{"compound": "trigonal Zn4Au3Rb3(0001) surface", "space_group": "P-3m1, no. 164", "method": "r²SCAN", "work function [eV]": 1.4}
{"compound": "tetragonal CuLaSbO(114) surface", "space_group": "P4/nmm, no. 129", "method": "r2SCAN+rVV10", "work function [eV]": 3.7}
{"compound": "orthorhombic Pb5Ca(041) surface", "space_group": "Cmmm, no. 65", "method": "r²SCAN", "work function [eV]": 3.7}
{"compound": "TiTa4N6", "space_group": "P6322", "system": "(11-22) surface", "method": "r²SCAN", "work function [eV]": 4.2}
{"compound": "SrLa3Mn4Sn4", "space_group": "P4/nmm", "system": "(001) surface", "method": "r²SCAN", "work function [eV]": 1.9}
{"compound": "hexagonal Hf3Te4(11-20) surface", "space_group": "P63/m, no. 176", "method": "r2SCAN+rVV10", "work function [eV]": 4.0}
{"compound": "hexagonal Pt3Ti5(10-12) surface", "space_group": "P63/mcm, no. 193", "method": "GGA-PBEsol", "work function [eV]": 4.2}
{"compound": "tetragonal CdAgSc(110) surface", "space_group": "I4mm, no. 107", "method": "r2SCAN+rVV10", "work function [eV]": 4.2}
{"compound": "hexagonal SnCu2Mg(11-20) surface", "space_group": "P63/mmc, no. 194", "method": "r²SCAN", "work function [eV]": 4.2}
{"compound": "rhombohedral TiBiSe2(01-12) surface", "space_group": "R-3m, no. 166", "method": "r2SCAN+rVV10", "work function [eV]": 4.5}
{"compound": "hexagonal TlPt(10-12) surface", "space_group": "P6/mmm, no. 191", "method": "r²SCAN", "work function [eV]": 4.2}
{"compound": "orthorhombic W2TaB(112) surface", "space_group": "Cmcm, no. 63", "method": "r²SCAN", "work function [eV]": 4.6}
{"compound": "monoclinic NbTi2C2(131) surface", "space_group": "C2/c, no. 15", "method": "r²SCAN", "work function [eV]": 3.9}
{"compound": "tetragonal CuIr2HfMg2(001) surface", "space_group": "P4/mmm, no. 123", "method": "r²SCAN", "work function [eV]": 4.2}
{"compound": "orthorhombic Hf3CN(013) surface", "space_group": "Fddd, no. 70", "method": "r²SCAN", "work function [eV]": 3.4}
{"compound": "rhombohedral MoB4(10-11) surface", "space_group": "R-3m, no. 166", "method": "r2SCAN+rVV10", "work function [eV]": 5.7}